Computed values

We ran DFT-PBE on rhombohedral HfSiO4 (space group R-3m) (remark: doubtful) and found that its mh* (harmonic average over directions) is 1.957 m₀. When rhombohedral Mg2CaHgO4 (space group R3m) is calculated with PBE+D3(BJ), the mh* (harmonic average over directions) is 1.334 m₀. When rhombohedral HgZnSn2O6 (space group R3) ((0001)-plane biaxial strain: +2.4%, cell clamped out of plane) is calculated with DFT-PBE (remark: doubtful), the mh* (harmonic average over directions) is 3.545 m₀ and the strain-induced change in total energy is 14.68 meV/atom. When Ga4Al2P3As3 (space group P3m1) (+1% uniaxial strain along [11-20]) is calculated with DFT (LDA), the mh* (harmonic average over directions) is 0.206 m₀. We ran DFT-PBEsol on Cd2SnO4 (space group Pbam) (remark: doubtful) and found that its mh* (harmonic average over directions) is 2.507 m₀. When trigonal InGaAlP3 (space group P3m1) is calculated with DFT (LDA), the mh* (harmonic average over directions) is 0.238 m₀, the polycrystalline shear modulus in the Voigt-Reuss-Hill approximation is 44.18 GPa, the Hill-averaged Young's modulus is 112.3 GPa, the elastic constant C11 is 148.0 GPa and the elastic constant C12 is 51.55 GPa. We ran PBE+D3(BJ) on rhombohedral Ta2Mo2O11 (space group R-3m) (remark: doubtful) and found that its mh* (harmonic average over directions) is 2.506 m₀. When monoclinic CuAlCl2Br2 (space group Cm) (uniaxially strained by -1% along [010]) is calculated with PBE+D3(BJ) (remark: doubtful), the mh* (harmonic average over directions) is 2.705 m₀. When trigonal Pt2S3Se (space group P3m1) (same cell size and shape as Sn2S3Se) is calculated with PBE+D3(BJ) (remark: doubtful: the gap is so narrow that the bands may be inverted), the mh* (harmonic average over directions) is 1.868 m₀. When tetragonal Sr2ZrSnO6 (space group P4/m) (under biaxial strain of +1% in the (110) plane) is calculated with DFT-PBE, the mh* (harmonic average over directions) is 1.189 m₀. When InAl3P4 (space group R3m) (+1.5% biaxial strain in the (10-10) plane) is calculated with DFT-PBE, the mh* (harmonic average over directions) is 0.337 m₀, the strain-induced change in total energy is 4.615 meV/atom and the average in-plane stress (tensile positive) is 2.209 GPa. We ran DFT-PBE on rutile SnO2 (space group P4_2/mnm) (under biaxial strain of -2% in the (001) plane) and found that its mh* (harmonic average over directions) is 1.430 m₀ and its average in-plane stress (tensile positive) is -5.603 GPa. When tetragonal BaCaZr2O6 (space group P4/mmm) is calculated with DFT (LDA) (remark: doubtful), the mh* (harmonic average over directions) is 1.244 m₀. We ran DFT-PBEsol on monoclinic CuP2 (space group P2_1/c) (uniaxially strained by +1.6% along [010]) (remark: doubtful) and found that its mh* (harmonic average over directions) is 0.412 m₀. When orthorhombic Al5P2As3 (space group Imm2) is calculated with WC, the mh* (harmonic average over directions) is 0.307 m₀. When orthorhombic KScZr2O6 (space group Pmm2) is calculated with DFT-PBE (remark: doubtful), the mh* (harmonic average over directions) is 1.987 m₀. We ran DFT-PBEsol on monoclinic GeSi2N4 (space group Pm) and found that its mh* (harmonic average over directions) is 1.140 m₀. When trigonal SiSn (space group P3m1) ((0001)-plane biaxial strain: -1.5%, cell clamped out of plane) is calculated with DFT-PBE (remark: doubtful: the gap is so narrow that the bands may be inverted), the mh* (harmonic average over directions) is 0.095 m₀. We ran PBE+D3(BJ) on monoclinic Mo4S5Se3 (space group Cm) (under biaxial strain of -1.2% in the (100) plane) and found that its mh* (harmonic average over directions) is 0.856 m₀, its strain-induced change in total energy is 4.557 meV/atom and its average in-plane stress (tensile positive) is -3.231 GPa. We ran PBE+D3 on orthorhombic GeSiO4 (space group Cmmm) (uniaxially strained by +0.8% along [100]) and found that its mh* (harmonic average over directions) is 1.377 m₀, its strain-induced change in total energy is 0.789 meV/atom and its uniaxial stress (+ tensile, − compressive) is 3.537 GPa. We ran DFT (LDA) on Ta2O5 (space group Cm) (+3% shear strain between [100] and [010]) (remark: doubtful: the differences between the cells may be largely numerical noise or rounding) and found that its mh* (harmonic average over directions) is 2.161 m₀. We ran DFT-r2SCAN on orthorhombic Cs2ZnBr4 (space group Pnma) and found that its mh* (harmonic average over directions) is 1.102 m₀. We ran DFT-PBE on orthorhombic KSrVO4 (space group Pnma) and found that its mh* (harmonic average over directions) is 2.294 m₀. When orthorhombic CsPbClI2 (space group Pmmm) (pressurized to 2 GPa) is calculated with DFT-PBE, the mh* (harmonic average over directions) is 0.462 m₀. When orthorhombic Si2N2O (space group Cmc2_1) (under biaxial strain of -1.6% in the (001) plane) is calculated with PBEsol+D3(BJ) (remark: doubtful), the mh* (harmonic average over directions) is 1.839 m₀. We ran DFT-PBE on monoclinic Sb2AsPO10 (space group C2) (uniaxially strained by -2.25% along [001]) and found that its mh* (harmonic average over directions) is 2.249 m₀, its strain-induced change in total energy is 5.152 meV/atom and its uniaxial stress (+ tensile, − compressive) is -5.112 GPa. We ran rSCAN on orthorhombic Hf3ZrO8 (space group Pmm2) (remark: doubtful) and found that its mh* (harmonic average over directions) is 1.213 m₀. Experiment gives unstrained SiC (4H, P63mc) a hole mass of 1 m_e (300 K). When 4H-SiC (space group P6_3mc) (under biaxial strain of +3% in the (0001) plane) is calculated with PBE+D3, the mh* (harmonic average over directions) is 0.523 m₀. When β-Y2Si2O7 is calculated with DFT-PBE (remark: doubtful), the mh* (harmonic average over directions) is 2.574 m₀. We ran PW91 on cubic CsRbCd2F6 (space group Fm-3m) (uniaxially strained by -2% along [111]) (remark: doubtful) and found that its mh* (harmonic average over directions) is 1.008 m₀. We ran DFT-PBE on alpha-Mg2SiO4 (uniaxially strained by +1.5% along [100]) and found that its mh* (harmonic average over directions) is 2.278 m₀, its strain-induced change in total energy is 1.030 meV/atom and its uniaxial stress (+ tensile, − compressive) is 2.311 GPa. When Al4PAs3 (space group Pc) (on the lattice of Ga4PAs3) is calculated with DFT-PBEsol, the mh* (harmonic average over directions) is 0.263 m₀.